## Ga4InP2Sb3 (R3m, no. 160), at 4 GPa
DFT-r2SCAN results
ΔV/V_0: -5.651 %

## AlBN2 (P-4m2, no. 115), at 5 GPa
DFT-r2SCAN results
ΔV/V_0: -1.742 %

## GaInN2 (R3m, no. 160), at 4 GPa
DFT-r2SCAN results
ΔV/V_0: -2.356 %

## Pt5W (P-62m, no. 189), at 3 GPa
DFT-r2SCAN results
ΔV/V_0: -0.994 %

## In4GaAsSb4 (R3m), at 6 GPa
DFT-r2SCAN results
ΔV/V_0: -9.588 %

## GdYIr3Ga (R3m), at 12 GPa
DFT-PBEsol results
ΔV/V_0: -5.753 %

## scheelite-type barium tungstate, at 4.5 GPa
DFT-r2SCAN results
ΔV/V_0: -6.027 %

## zircon-type hafnium orthosilicate, at 5 GPa
DFT-r2SCAN results
ΔV/V_0: -1.955 %